Computed values

Formula & Theory & Work of separation per unit area [J m⁻²] & Minimum distance across the interface d$_{min}$ [Å] & Interface dipole barrier [eV] \\
\hline
Ga$_2$O$_3$ (01$\bar{1}$2) [R$\bar{3}$c] covered by GdNbO$_4$ (010) [C2/c] & r2SCAN+rVV10 & 2.11 & 1.93 & -0.584 \\